| Formula | Symmetry | System | Method | net Bader charge of the Cd atom in the transition state [e] | Magnetic moment of Cd at the transition state [Bohr magnetons] | Relaxation volume ΔV<sub>rel</sub> at the transition state [Å^3] | Minimum Cd-Ta distance at the transition state [angstrom] | Minimum Cd-N distance at the transition state [angstrom] |
|---|---|---|---|---|---|---|---|---|
| ditantalum nitride (Ta<sub>2</sub>N) | P-31m | cadmium hopping between interstitial positions | r²SCAN | -0.53 | 0 | 20.8 | 2.35 | 2.74 |